Task: estimate the r²SCAN result for La3Ni2Ru in P4/mmm.
Answer: ruthenium 4d occupation number per atom 7.4 and occupied Ru 4d band centre relative to EF -1.74 eV

Task: estimate the r²SCAN result for Ba2MgAu3Ga4 in P-4m2.
Answer: gallium 4p occupation number per atom 2.6 and occupied Ga 4p band centre relative to EF -2.38 eV

Task: estimate the r2SCAN+U result for KCr2O4 in P2/m.
Answer: potassium 3p occupation number per atom 5.9, occupied K 3p band centre relative to EF -13.01 eV, chromium 3d occupation number per atom 4.0, occupied Cr 3d band centre relative to EF -2.70 eV, oxygen 2p occupation number per atom 5.0 and occupied O 2p band centre relative to EF -3.41 eV

Task: estimate the r2SCAN+U result for Sr2VF7 in P2_1/c.
Answer: vanadium 3d occupation number per atom 2.9, V 3d-band center vs. VBM (occupied states) -2.15 eV, fluorine 2p occupation number per atom 5.7 and F 2p-band center vs. VBM (occupied states) -4.20 eV

Q: What does r²SCAN give for Ru2ZrGa in Fm-3m?
A: The gallium 4p occupation number per atom is 2.1 and the occupied Ga 4p band centre relative to EF is -3.08 eV.

Q: What does r²SCAN give for SrLa2In6 in P6/mmm?
A: The indium 5p occupation number per atom is 2.2 and the occupied In 5p band centre relative to EF is -2.41 eV.

Q: What does r²SCAN give for La2Pd4Ga3Bi in P-4m2?
A: The bismuth 6p occupation number per atom is 3.2 and the occupied Bi 6p band centre relative to EF is -3.48 eV.

Task: estimate the r²SCAN result for Y3CrGa3Ge2 in P-62m.
Answer: yttrium 4d occupation number per atom 2.1, occupied Y 4d band centre relative to EF -2.64 eV, chromium 3d occupation number per atom 5.0, occupied Cr 3d band centre relative to EF -2.10 eV, gallium 4s occupation number per atom 1.1 and occupied Ga 4s band centre relative to EF -6.68 eV

Q: What does r²SCAN give for Ta6ReTc in I4/mmm?
A: The tantalum 5d occupation number per atom is 4.0, the occupied Ta 5d band centre relative to EF is -2.12 eV, the rhenium 5d occupation number per atom is 6.0, the occupied Re 5d band centre relative to EF is -2.58 eV, the technetium 4d occupation number per atom is 6.1 and the occupied Tc 4d band centre relative to EF is -2.47 eV.

Q: What does r²SCAN give for Zr3Ru4Sb in R-3m?
A: The antimony 5p occupation number per atom is 3.3 and the occupied Sb 5p band centre relative to EF is -5.28 eV.

Q: What does r²SCAN give for DyMoO4Cl in C2/m?
A: The dysprosium 5d occupation number per atom is 1.2, the Dy 5d-band center vs. VBM (occupied states) is -3.19 eV, the molybdenum 4d occupation number per atom is 3.4, the Mo 4d-band center vs. VBM (occupied states) is -4.63 eV, the oxygen 2p occupation number per atom is 4.7 and the O 2p-band center vs. VBM (occupied states) is -2.93 eV.

Task: estimate the r²SCAN result for Ti6InGe in Amm2.
Answer: titanium 3d occupation number per atom 2.9, occupied Ti 3d band centre relative to EF -1.23 eV, indium 5s occupation number per atom 1.2, occupied In 5s band centre relative to EF -6.50 eV, indium 5p occupation number per atom 2.8 and occupied In 5p band centre relative to EF -2.48 eV

Task: estimate the r²SCAN result for KNa4BiO5 in C2/m.
Answer: oxygen 2p occupation number per atom 5.2 and O 2p-band center vs. VBM (occupied states) -1.12 eV

Task: estimate the r²SCAN result for MgCoCrS4 in Imma.
Answer: cobalt 3d occupation number per atom 7.6, Co 3d-band center vs. VBM (occupied states) -1.37 eV, chromium 3d occupation number per atom 4.7, Cr 3d-band center vs. VBM (occupied states) -1.87 eV, sulfur 3p occupation number per atom 4.8 and S 3p-band center vs. VBM (occupied states) -2.92 eV

Q: What does r²SCAN give for Ca2AlGeP in P2_1/m?
A: The aluminum 3p occupation number per atom is 2.1, the germanium 4s occupation number per atom is 1.4, the Ge 4s-band center vs. VBM (occupied states) is -8.11 eV, the germanium 4p occupation number per atom is 3.7, the Ge 4p-band center vs. VBM (occupied states) is -2.17 eV and the phosphorus 3p occupation number per atom is 4.7.

Task: estimate the r²SCAN result for CaZrGeO5 in P-1.
Answer: zirconium 4d occupation number per atom 1.7, Zr 4d-band center vs. VBM (occupied states) -2.74 eV, germanium 4s occupation number per atom 0.5, Ge 4s-band center vs. VBM (occupied states) -6.64 eV, germanium 4p occupation number per atom 1.0 and Ge 4p-band center vs. VBM (occupied states) -3.83 eV

Task: estimate the r²SCAN result for Ba2Pd6AlSn in C2/m.
Answer: barium 5p occupation number per atom 6.0, occupied Ba 5p band centre relative to EF -13.57 eV, palladium 4d occupation number per atom 9.5, occupied Pd 4d band centre relative to EF -2.80 eV, aluminum 3p occupation number per atom 2.2 and occupied Al 3p band centre relative to EF -2.68 eV

Q: What does r²SCAN give for Sc3CoGa5 in Amm2?
A: The scandium 3d occupation number per atom is 1.9, the occupied Sc 3d band centre relative to EF is -1.87 eV, the cobalt 3d occupation number per atom is 7.9, the occupied Co 3d band centre relative to EF is -1.77 eV, the gallium 4s occupation number per atom is 1.1 and the occupied Ga 4s band centre relative to EF is -6.93 eV.

Q: What does r²SCAN give for SrCuMnS3 in P2_1/m?
A: The copper 3d occupation number per atom is 9.6, the occupied Cu 3d band centre relative to EF is -2.38 eV, the manganese 3d occupation number per atom is 5.3, the occupied Mn 3d band centre relative to EF is -3.34 eV, the sulfur 3p occupation number per atom is 5.1 and the occupied S 3p band centre relative to EF is -3.19 eV.

Task: estimate the r²SCAN result for PuMn2 in R-3m.
Answer: plutonium 6d occupation number per atom 3.0, occupied Pu 6d band centre relative to EF -2.25 eV, plutonium 5f occupation number per atom 5.3, occupied Pu 5f band centre relative to EF -1.24 eV, manganese 3d occupation number per atom 5.6 and occupied Mn 3d band centre relative to EF -2.88 eV

Task: estimate the r²SCAN result for Nb2Te3 in P21/m.
Answer: niobium 4d occupation number per atom 4.4, occupied Nb 4d band centre relative to EF -2.32 eV, tellurium 5s occupation number per atom 1.7, occupied Te 5s band centre relative to EF -11.69 eV, tellurium 5p occupation number per atom 4.2 and occupied Te 5p band centre relative to EF -3.42 eV

Q: What does r²SCAN give for KYHg2F8 in Pmmm?
A: The fluorine 2p occupation number per atom is 5.7 and the F 2p-band center vs. VBM (occupied states) is -2.03 eV.

Q: What does r²SCAN give for ScZrTi2As2 in I4mm?
A: The arsenic 4s occupation number per atom is 1.5, the occupied As 4s band centre relative to EF is -11.92 eV, the arsenic 4p occupation number per atom is 3.9 and the occupied As 4p band centre relative to EF is -4.04 eV.

Q: What does r²SCAN give for Hf2InN in R3m?
A: The hafnium 5d occupation number per atom is 2.8, the occupied Hf 5d band centre relative to EF is -2.94 eV, the indium 5s occupation number per atom is 1.1, the occupied In 5s band centre relative to EF is -5.84 eV, the indium 5p occupation number per atom is 2.2 and the occupied In 5p band centre relative to EF is -3.08 eV.

Task: estimate the r²SCAN result for Ba2MgGa3Sn4 in P-4m2.
Answer: tin 5s occupation number per atom 1.5, occupied Sn 5s band centre relative to EF -7.40 eV, tin 5p occupation number per atom 3.1 and occupied Sn 5p band centre relative to EF -2.78 eV

Task: estimate the r²SCAN result for half-Heusler TiPdSn in F-43m.
Answer: tin 5p occupation number per atom 3.1 and Sn 5p-band center vs. VBM (occupied states) -2.55 eV

Q: What does r2SCAN+U give for Ba7Fe(BO3)6 in R-3?
A: The barium 5p occupation number per atom is 5.9, the occupied Ba 5p band centre relative to EF is -10.50 eV, the iron 3d occupation number per atom is 5.6, the occupied Fe 3d band centre relative to EF is -6.06 eV, the boron 2p occupation number per atom is 1.1 and the occupied B 2p band centre relative to EF is -3.90 eV.

Task: estimate the r²SCAN result for Ti3Ag2 in I4/mmm.
Answer: titanium 3d occupation number per atom 2.9, occupied Ti 3d band centre relative to EF -1.18 eV, silver 4d occupation number per atom 9.7 and occupied Ag 4d band centre relative to EF -5.30 eV

Q: What does r²SCAN give for ordered LaPt2In0.5Ga1.5 in P-4m2?
A: The lanthanum 5d occupation number per atom is 1.9, the occupied La 5d band centre relative to EF is -2.74 eV, the lanthanum 4f occupation number per atom is 0.2, the occupied La 4f band centre relative to EF is -2.01 eV, the platinum 5d occupation number per atom is 9.0 and the occupied Pt 5d band centre relative to EF is -3.48 eV.

Task: estimate the r²SCAN result for Sr6Au2N3Cl in P-3m1.
Answer: gold 5d occupation number per atom 9.9, Au 5d-band center vs. VBM (occupied states) -3.48 eV, nitrogen 2p occupation number per atom 4.8, N 2p-band center vs. VBM (occupied states) -0.30 eV, chlorine 3p occupation number per atom 5.8 and Cl 3p-band center vs. VBM (occupied states) -4.83 eV

Task: estimate the r2SCAN+U+rVV10 result for LiAgCuBr4 in Imma.
Answer: silver 4d occupation number per atom 9.8, occupied Ag 4d band centre relative to EF -2.79 eV, copper 3d occupation number per atom 9.6, occupied Cu 3d band centre relative to EF -3.50 eV, bromine 4p occupation number per atom 5.5 and occupied Br 4p band centre relative to EF -2.64 eV

Q: What does r2SCAN+rVV10 give for C7H8N2OS in P21/c?
A: The nitrogen 2p occupation number per atom is 3.5, the N 2p-band center vs. VBM (occupied states) is -3.86 eV, the sulfur 3p occupation number per atom is 4.0 and the S 3p-band center vs. VBM (occupied states) is -2.33 eV.